Calculated properties

With r2SCAN+rVV10 on r2SCAN geometries, we obtain for the recoil ejection of Hf from the surface of fluorinated monoclinic HfO2(001), with 7.6 bridging F per nm² (kick along the outward normal to the Hf atom, which has 4 Hf-O and 2 Hf-F bonds to the surface and lies 1.13 Å below the highest atom, 1.06 nm² cell at 0 K) (remark: not checked against measurements) an energy to remove a neutral Hf atom to infinity without relaxation of 25.73 eV.